DFT results

Task: estimate the r2SCAN result for Nb20Ge14C (P-31m, #162).
Answer: formation energy -0.50 eV per atom

Q: What does r2SCAN give for the (01-11) facet of Th2CN4 (P-3m1, #164)?
A: The adsorption energy of whole H2 in r2SCAN is -0.10 eV.